Experimentally, ZrN (Fm-3m) has an electron–phonon coupling constant of 0.67. We ran linear response in PBEsol on rock-salt ZrN [Fm-3m] and found that its λe-ph is 0.68.
We ran linear response in r2SCAN on ZrAlSi [Cmcm, no. 63] and found that its λe-ph is 0.44.
We ran linear response in PBEsol on LiLu2In [Fm-3m, no. 225] and found that its λe-ph is 0.12.
When Sr2AgCd [Fm-3m] is calculated with linear response in PBEsol, the λe-ph is 0.42.